- In1 S4 Sc8 in I4/m: r²SCAN Sc 3d partial density of states at the Fermi level per eV per Sc atom 0.52, In 5s partial density of states at the Fermi level per eV per In atom 0.013, In 5p partial density of states at the Fermi level per eV per In atom 0.13, S 3p partial density of states at the Fermi level per eV per S atom 0.032
- Co1 Rh5 W2 in Amm2: r²SCAN d ln μ/d ln V of the magnetic moment μ 1.65, bulk modulus under hydrostatic loading 293 GPa
- Al3 La2 Si4 in Cmce: r²SCAN real part of the dielectric function at 633 nm -0.72, imaginary relative permittivity (2nk) at 633 nm 35
- Cu9 In2 Sc1 in R-3m: r²SCAN free-carrier plasma frequency 4.96 eV, root-mean-square Fermi velocity 5.40 ×10⁵ m/s, resistivity–mean free path product (ρλ) 11.9 ×10⁻¹⁶ Ω m², plasma frequency along the direction where it is lowest 4.70 eV, max. plasma freq. 5.44 eV, ρ0λ along the best axis 9.93 ×10⁻¹⁶ Ω m²